CaF2-type Al₂Pt, chromium incorporated on the aluminum sublattice (Cr(Al)), 1 in every 16 substituted | r2SCAN+rVV10 | energy of substitution: 1.5 eV
Ni4Zn3Ga (space group Pmma), neutral Ni vacancy (site 2 of 2), 32-atom cell | DFT-r2SCAN | mean density of states in a window of roughly ±0.4 eV centred on EF: 0.433 states/eV per atom
Hf2ZnC (space group Cmcm), (001) surface, 4.5 Å film | DFT-PBEsol | surface energy γ: 1.9 J m-2
Sr-Au-Bi compound SrAuBi₂, thin film exposing the (100) face, film thickness ~7 Å, plane indexed on the ordered lattice, Ba replacing the outermost Sr atoms | DFT (LDA) | vacuum work function: 3.0 eV
tantalum vanadium carbide Ta₅V₂C₇ (space group R3̄m), nitrogen incorporated on the carbon sublattice (N(C)) (site 3 of 4), N doping level: 4.76% | DFT-r2SCAN | mean density of states in a window of roughly ±0.4 eV centred on EF: 0.380 states/eV per atom
TiNi2Cu (space group P4/mmm), neutral Ni-on-Cu antisite, 32-atom cell | DFT-r2SCAN | average outward breathing displacement of the defect's nearest neighbours: -0.004 Å | max. displacement of host atoms: 0.070 Å
ordered Cd₀.₈Hg₀.₂Te (space group Cm), (010) facet, 9.2 Å thick film | DFT-r2SCAN | IP: 5.5 eV
Ti-Ta-Mo compound TiTa₄Mo₅ (space group P4/mmm), (101) facet, 9.4 Å thick film | DFT-r2SCAN (remark: doubtful) | mean density of states in a window of roughly ±0.2 eV centred on EF: 0.855 states/eV per atom
ordered Sn₀.₁₂₅Si₀.₈₇₅ (space group P2₁/m), gallium incorporated on the tin sublattice (Ga(Sn)), 1 in every 8 substituted | DFT-PBEsol (remark: doubtful: the cell isn't fully relaxed) | mean density of states in a window of roughly ±0.4 eV centred on EF: 0.140 states/eV per atom
Sc5GeTe5 (space group P-1), Br substituting for Te (site 3 of 3), 1 in 15 | DFT (LDA) | mean density of states in a window of roughly ±0.4 eV centred on EF: 0.366 states/eV per atom
scandium indium selenide Sc₂InSe (space group R3̄m), (112̄0) facet, 7.3 Å thick film | DFT-PBEsol | surface energy γ: 1.1 J m-2
VLiSi₂O₆ (space group C2/c), (110) facet, 12.5 Å thick film | rVV10 | largest atomic spin magnetic moment: 1.856 μB
Ca-Pt-Cu-Ga compound Ca₂Pt₃CuGa₄ (space group P4̄m2), silver incorporated on the copper sublattice (Ag(Cu)), 1 in every 4 substituted | DFT-HSE06 | energy of substitution: 0.1 eV
Hf-Mn-Ir compound Hf₂MnIr (space group Fm3̄m), neutral hafnium vacancy (V(Hf)), simulation box of 32 atoms | DFT-r2SCAN | mean density of states in a window of roughly ±0.4 eV centred on EF: 0.661 states/eV per atom
Bi5SbS3Te6, sheet | DFT-r2SCAN | lattice parameter a: 4.261 Å | lattice parameter b: 11.29 Å | vertical height h between the lowest and highest atoms: 7.654 Å
silver vanadium oxide Ag₂V₄O₁₁ (space group P1̄), zirconium incorporated on the vanadium sublattice (Zr(V)) (site 2 of 2), 1 in every 8 substituted | DFT-PBEsol (remark: doubtful: it relaxed to a cell whose proportions differ from the given one's by over 8%) | net spin magnetic moment per cell: 1 μB | largest atomic spin magnetic moment: 0.330 μB